Simulation summary

Q: What does r2SCAN+rVV10 give for a gain peak (mostly the Ge-H stretch of GeH bonded to Ge and two Si) in the infrared difference spectrum (after less before, reacting groups only, field normal to the surface, 20 cm-1 line width) of the step AsH3(g) → AsH2* + H* (at the two atoms of one dimer (bare Ge and bare Ge)) on otherwise H-terminated Si(001)-2×1 (cell covering 2.4 square nanometres) (remark: the product may have lower forms)?
A: The harmonic wavenumber is 2062 cm-1.

Task: estimate the rev-vdW-DF2 result for the band of the rock of CH3 bonded to Si (mixed with the antisymmetric Si-C stretch of CH3 bonded to Si; the 3rd highest in wavenumber of 3 such; one mode per cell) at the reacting site before the step O-H* + O-SiMe2(NMe2)* → (O)2SiMe2* + HNMe2 (earlier: SiMe2(NMe2)2 binds at O-H and loses NMe2 as HNMe2) on amorphous SiO2 with a surface OH density of 4.1 nm⁻² (cell covering 1.5 square nanometres) (remark: such values missed their lab check in r2SCAN+rVV10; one small patch, and a learned potential made the glass).
Answer: harmonic wavenumber 674 cm-1